Computed values

LAK on r²SCAN geometries predicts that an O atom (bonded to 2 In, 1 Ga and 1 Zn; 3.82 Å from the defect) at an O vacancy (charge 0; the missing O was bonded to 2 In, 1 Ga and 1 Zn; nearest metals In at 2.1 Å, Zn at 2.2 Å, In at 2.3 Å, Ga at 2.4 Å and Zn at 3.3 Å) in non-crystalline InGaZnO4 (remark: such values missed their lab check; a learned potential made the glass) has a C_Q(¹⁷O) of 1.46 MHz.